r2SCAN predicts that Mo4CP [I422] has a mass per unit volume of 9.104 g/cc, a mean nearest-neighbour distance of 2.410 Å, an average distance from P to its 10 nearest neighbors of 2.436 Å and an average distance from C to its 10 nearest neighbors of 2.436 Å.